Simulation summary

Crystal, System, Theory, Remark, Result
one He atom on free-standing graphene with a trivacancy, at the TS for diffusion through the layer, r2SCAN+rVV10, the spin state depends on the k-mesh, net spin moment 0.00 μB; size of the largest atomic moment that opposes the main one (in its PAW sphere) 0.13 μB; size of the largest atomic moment (in its PAW sphere) 0.62 μB
regular Si atom (as a self-trapping site) near the interface of HfO2/SiO2 on Si(110), "0.9 Å into the amorphous SiO2 from interface 2, the first interface of SiO2 with HfO2, at a site bonded to 4 O", HSE06, one site in one model, net spin moment (charge state 0) 0.00 μB
an O vacancy with added 2 H near the interface of amorphous SiO2 on amorphous InGaZnO4, 5.6 Å into the amorphous SiO2 from interface 2, HSE06, one site in one model, net spin moment (charge state +2) 0.00 μB
O_As near the interface of Al₂O₃ on In₀.₅Ga₀.₅As(001) with As termination, "9.4 Å into the In0.5Ga0.5As from interface 2, the lower As-terminated (001) face of In0.5Ga0.5As against Al2O3, at a site bonded to 2 Ga + 2 In", HSE06, one site in one model, "net spin moment (charge state +1) 0.00 μB; length of the O atom's shortest bond, to Ga (charge state +1) 1.930 Å; intrinsic atomic orbital (IAO) charge of the O atom (charge state +1) -0.78 e"
N on C's site with added H near the interface of nitrided SiO2 on the polar faces of 4H-SiC, "3.8 Å into the 4H-SiC from interface 1, the Si face, (0001), of 4H-SiC against nitrided SiO2", HSE06, one site in one model; its depth differs with its charge, net spin moment (charge state +2) 0.00 μB
"•N≡Si2Ga dangling bond with the N replaced by O, near the interface of Si₃N₄ on polar-face Al₀.₂₅Ga₀.₇₅N", "1.4 Å on the a-Si₃N₄ side of interface 1, Al₀.₂₅Ga₀.₇₅N(0001) metal face", HSE06, one site in one model; the defect moves or rebonds away from this site, "net spin moment (charge state 0) 0.00 μB; length of the O atom's shortest bond, to Si (charge state 0) 1.629 Å; intrinsic atomic orbital (IAO) charge of the O atom (charge state 0) -0.87 e"
Hf_Si point defect near the HfO₂/Si(001) interface, "1.3 Å into the Si from interface 2, the lower (001) face of Si against HfO2, at a site bonded to 4 Si", HSE06, one site in one model, "net spin moment (charge state -1) 1 μB; length of the Hf atom's shortest bond, to O (charge state -1) 2.153 Å; intrinsic atomic orbital (IAO) charge of the Hf atom (charge state -1) 0.97 e; largest Hirshfeld spin of one atom, on Si (charge state -1) 0.26 μB"
interstitial H near the interface of Al2O3 on 4H-SiC(0001), "2.5 Å into the 4H-SiC from interface 2, the C face, (000-1), of 4H-SiC against Al2O3, bonded to 1 C + 1 Si at charge +1, bonded to 1 C at charge -1", HSE06, one site in one model, "net spin moment (charge state +1) 0.00 μB; length of the H atom's shortest bond, to C (charge state +1) 1.103 Å; intrinsic atomic orbital (IAO) charge of the H atom (charge state +1) 0.12 e"
"near-interface Ga vacancy, HfO₂ on (0001) GaN", "GaN (0001) Ga-face against HfO₂, interface 1, 3.5 Å into GaN, site bonded to 4 N", HSE06, one site in one model; the defect moves or rebonds away from this site, "net spin moment (charge state +4) 1 μB; shortest distance across the vacancy, N-N (charge state +4) 1.22 Å; largest Hirshfeld spin of one atom, on N (charge state +4) 0.34 μB"
V_S+F near the h-BN/1L-MoS₂ interface, 1.5 Å from interface 1 in monolayer MoS₂, HSE06+D3(BJ), one site in one model, "net spin moment (charge state +1) 0.00 μB; length of the F atom's shortest bond, to Mo (charge state +1) 2.200 Å; intrinsic atomic orbital (IAO) charge of the F atom (charge state +1) -0.49 e"
interstitial H near the SiO₂/GaN(11̄00) interface, "3.3 Å from interface 1 in a-SiO₂, bonded to 1 O for q = +1 and to 1 Si for q = -1", HSE06, one site in one model; its depth differs with its charge, "net spin moment (charge state +1) 0.00 μB; length of the H atom's shortest bond, to O (charge state +1) 0.976 Å; intrinsic atomic orbital (IAO) charge of the H atom (charge state +1) 0.43 e"
Al_In with added F near the a-HfO₂/a-In₂O₃ interface, 0.3 Å from interface 1 on the amorphous In₂O₃ side, HSE06, one site in one model; the passivant doesn't stay bonded at the defect; its depth differs with its charge, net spin moment (charge state +1) 0.00 μB